First-principles data

formula	space group	method	remark	formation energy [eV/atom]
PtIrAl	P3m1	PBEsol	-	-0.5
TiPt2IrSi4	Pm	PBEsol	doubtful: it includes the strain energy of another functional's geometry	-0.7
PdSb	F-43m	SCAN	doubtful: it includes the strain energy of another functional's geometry	-0.1
Cu3Au-type NiPt3	-	rev-vdW-DF2	-	-0.1